Formula; Case; Method; Remark; Result
fluorinated (1-102) surface of α-Al2O3, with 8.2 terminal and 8.2 bridging F per nm²; recoil ejection of AlF from the surface, E_kick = 21.16 eV away from the surface along its normal, on AlF as a whole incl. bridging ligands, single run, 5 Al-O and 2 F-Al anchoring bonds, Al 3.19 Å below the topmost atom, 1.22 nm² cell, 0 K, fragment tracked as kicked atoms with attached ligands, dissociated ones removed; r2SCAN molecular dynamics; -; "rise of the departing fragment (at 59.94 fs) 3.56 Å; rise of the departing fragment (at 72.04 fs) 4.02 Å; rise of the departing fragment (at 87.09 fs) 4.54 Å; rise of the departing fragment (at 105.87 fs) 5.01 Å; rise of the departing fragment (at 122.83 fs) 5.50 Å; rise of the departing fragment (at 140.15 fs) 6.01 Å"
reconstructed clean m-HfO2(001) surface; recoil ejection of Hf from the surface, kick 50° from the outward normal at a random open azimuth to the Hf atom, which has 5 Hf-O bonds to the surface and lies 0.92 Å below the highest atom, 1.06 nm² cell at 0 K, one trajectory after a recoil of 41.04 eV, the departing fragment being the kicked atoms with any ligands that hung on them, less any that have broken away; r2SCAN molecular dynamics; may be off, as the trajectory didn't conserve energy well; "rise of the departing fragment (at 113.46 fs) 3.52 Å; rise of the departing fragment (at 140.83 fs) 4.00 Å; rise of the departing fragment (at 188.01 fs) 4.50 Å; rise of the departing fragment (at 240.77 fs) 5.00 Å"